Computed values

Si dangling bond (backed by two Ge and one Si) with Sb in place of the Si near the interface of HfO2/SiO2 on Si0.75Ge0.25(001) strained to Si, 0.6 Å into the Si0.75Ge0.25 from interface 4, the lower (001) face of Si0.75Ge0.25 against SiO2 / HSE (remark: one site in one model; shallow levels aren't counted) / stable charge across the gap of Si0.75Ge0.25 0.00 e
a Si dangling bond (backed by two O and one Si) with added H near the interface of SiO2 on Si0.75Ge0.25(110) strained to Si, 1.4 Å into the amorphous SiO2 from interface 1 / HSE (remark: one site in one model; shallow levels aren't counted; a lower structure may be missing) / stable charge across the gap of Si0.75Ge0.25 0.00 e